| Crystal | Space group | Method | net magnetic moment μ [μB per atom] |
|---|---|---|---|
| Pd2Ni | I4/mmm | HSE | 0.6 |